{"formula": "Ca3MgAg2", "sg": "P4/mmm", "case": "neutral Ca vacancy (8-fold site), 24-atom cell, from the pure elements", "xc": "DFT (PBEsol)", "energy of formation [eV]": 1.4}
{"formula": "tetragonal InAs", "sg": "P42/mnm, No. 136", "lab value": "InAs (cubic, F-43m): band gap = 0.36 eV (300 K)", "xc": "r²SCAN+D3(BJ)", "theoretical largest spacing between adjacent energy levels near the Fermi level [eV]": 0.285, "theoretical HOMO-LUMO gap [eV]": 0.285}
{"formula": "triclinic PtFe5", "sg": "P-1, No. 2", "xc": "hybrid DFT (HSE06)", "net magnetization [μ_B/atom]": 2.6}
{"formula": "triclinic Ba4LiAg3Hf2S10", "sg": "P1, No. 1", "xc": "DFT (PBEsol)", "electron effective mass [m₀]": 0.53}
{"formula": "ilmenite CdSnO3", "sg": "R-3", "case": "Fe substituting for Sn, 1 in 8", "lab value": "undoped CdSnO3 (ilmenite, R-3): band gap = 3.07 eV", "xc": "DD-RSH-CAM", "remark": "doubtful", "theoretical largest spacing between adjacent energy levels near the Fermi level [eV]": 2.268}
{"formula": "tetragonal LaMnNP", "sg": "P4/nmm, No. 129", "case": "Hf dopant on a La site, 1 in 8", "xc": "DFT (PBEsol)", "lattice parameter along the a axis [Å]": 3.745, "c lattice constant [Å]": 8.069, "avg. dopant–NN distance (5 neighbors) [Å]": 2.344, "relative change in mean atomic volume [%]": -2.454}
{"formula": "Sn3Br2I4", "sg": "P-3m1", "case": "Se substituting for Br, 12.5% Se", "xc": "vdW-DF2", "largest local spin magnetic moment μ_spin [μB]": 0.354}
{"formula": "hexagonal Hf4ZnInC2", "sg": "P-6m2, No. 187", "case": "Cd dopant on an In site, 1 in 4", "xc": "r²SCAN+SOC", "remark": "doubtful: it includes the strain energy of another functional's geometry", "substitutional energy [eV]": 0.8}
{"formula": "monoclinic Sr5N2Se2", "sg": "C2/m, No. 12", "case": "(110) surface plane, 9.2 Å film", "xc": "DFT (PBEsol)", "theoretical Eg [eV]": 0.7}
{"formula": "orthorhombic La3ScO6", "sg": "Amm2, No. 38", "case": "neutral Sc on the La site (site 2 of 2), 30-atom cell", "xc": "DFT (r2SCAN)", "average outward relaxation of the first-neighbor shell around the defect [Å]": -0.116, "maximum host-atom displacement [Å]": 0.277}
{"formula": "monoclinic ordered Cd0.4Zn0.6S", "sg": "C2, No. 5", "case": "Al dopant on a Zn site (site 2 of 2), 1 in 9", "xc": "DFT (r2SCAN)", "substitutional energy [eV]": 0.8}
{"formula": "Ta4Mo2RuCo", "sg": "R-3m", "xc": "PBEsol+DMFT", "largest long-lived d-shell local moment in the paramagnetic state [μB]": 0.826, "largest unscreened (instantaneous) d-shell local moment [μB]": 1.663}